Computed values

* elemental iron (Fe) (space group Im-3m, #229), pure shear stress on the (112) plane in the [11-1] direction: DFT-PBEsol (remark: past the first instability in PBEsol) minimum Fe–Fe distance at maximum stress among atoms that are neighbors in the unstrained crystal 2.36 Å, d_max(Fe–Fe) at peak stress over the neighbour pairs of the undeformed lattice 3.08 Å